Computed values

gaseous SiMe3(NHMe)⁺, doublet, cation of: trimethyl(methylamino)silane
functional: ωB97X-D3(BJ)
largest carbon–silicon–nitrogen bond angle: 104 deg